{"formula": "MnAs2O4", "sg": "C2", "xc": "r2SCAN+U", "magnetic moment per atom [μB/atom]": 0.00}
{"formula": "B2 Ni7 Sc3", "sg": "P63/mmc", "xc": "DFT (PBEsol)", "bulk modulus B0 [GPa]": 176}